At the r2SCAN+rVV10 level, a surface Zr atom (bonded to 6 O, and to I of the adsorbate; 1.2 Å below the adsorbate-free surface's top heavy atom; one of 2 alike) beside intact adsorbed SiH2I2 on bare monoclinic ZrO2(-111) (coverage 0.75 per nm²) (remark: partly dissociated, with a bond stretched by over 18%; at best metastable, as a reacted form is lower) shows a shortest bond length Zr-O of 2.02 Å, a longest bond length Zr-O of 2.28 Å and a bond length Zr-I (to the adsorbate) of 3.35 Å.